{"compound": "Ca2Zn4Ga3Si", "space_group": "P-4m2", "system": "neutral V_Ca, 30-atom cell, chemical potentials of the pure elements", "method": "DFT-PBEsol", "formation energy [eV]": 3.2}
{"compound": "Ba5Ge2Bi", "space_group": "I4/mcm", "system": "neutral Ba interstitial, 32-atom cell, from the pure elements", "method": "optPBE-vdW", "remark": "doubtful: it includes the strain energy of another functional's geometry", "formation energy [eV]": 1.8}
{"compound": "Rh4Zn3Sb", "space_group": "I4/mmm", "system": "neutral V_Zn (next to 8 Rh, 1 Sb and 5 Zn), 32-atom cell, chemical potentials of the pure elements", "method": "DFT-r2SCAN", "formation energy [eV]": 2.1}
{"compound": "Sr2Cu6As5", "space_group": "I4/mmm", "system": "neutral Sr_i, 26-atom cell, chemical potentials of the pure elements", "method": "DFT (LDA)", "remark": "doubtful: it includes the strain energy of another functional's geometry", "formation energy [eV]": 0.8}
{"compound": "ZrCu2Zn", "space_group": "Fm-3m", "system": "neutral V_Cu, 32-atom cell, chemical potentials of the pure elements", "method": "rMS-RPBEl", "remark": "doubtful: it includes the strain energy of another functional's geometry", "formation energy [eV]": 0.9}
{"compound": "BaGeOsO6", "space_group": "P312", "system": "neutral Ge_i, 27-atom cell, chemical potentials of the pure elements", "method": "DFT-PBEsol", "formation energy [eV]": -0.9}
{"compound": "InGa5P3Sb3", "space_group": "P1", "system": "neutral In_i, 24-atom cell, chemical potentials of the pure elements", "method": "PET-OMat-S (machine-learned potential)", "formation energy [eV]": 1.9}
{"compound": "Mo5CuAl2", "space_group": "P-4m2", "system": "neutral Al-on-Mo antisite (next to 4 Al, 2 Cu and 8 Mo), 32-atom cell, from the pure elements", "method": "N12", "remark": "doubtful: it includes the strain energy of another functional's geometry", "formation energy [eV]": -0.6}